RbGeSbBr6 (#149), +2% uniaxial deformation along [0001], cell otherwise fixed by HSE06 hybrid DFT -> calculated band gap 3.41 eV
Sc3AuGa2 (#123) by HSE06 hybrid DFT (remark: doubtful: it includes the strain energy of another functional's geometry) -> formation energy -0.70 eV/atom
NaZnSb (#186) by PET-OMat-S (machine-learned potential) (remark: without LO-TO splitting) -> highest zone-center phonon 181 cm-1
Sc2InAlN4 (R-3m), -1% uniaxial strain along [0001] by GGA-PBEsol -> volume 10.7 Å³/atom
Ni2Co3Pd (#187), -1.5% equibiaxial strain in (11-20), other strain components zero by HISS (remark: doubtful: the cell isn't fully relaxed) -> density of states within about 0.2 eV of the Fermi level 0.304 states/eV per atom, spin polarisation near the Fermi level -20.76 %, largest spin moment on one atom 2.058 μB, energy relative to the unstrained cell -101.5 meV/atom, mean in-plane stress, positive in tension -0.782 GPa
Al2SnTe (#122) by SCAN (remark: doubtful: it includes the strain energy of another functional's geometry) -> formation energy -0.13 eV/atom
Sc3InAlN5 (#44) by r2SCAN+SOC -> hole mass (harmonic mean over directions) 0.480 m_e
TaHfInC (#164) by GGA-PBEsol -> lowest optical phonon at the zone centre (negative if imaginary) 51.63 cm⁻¹, resistivity from phonons at 300 K (in the basal plane) 28.27 μΩ cm, resistivity from phonons at 300 K (along c) 71.73 μΩ cm, electron-phonon coupling constant λ 0.321, electrons' mean free path at 300 K 10.50 nm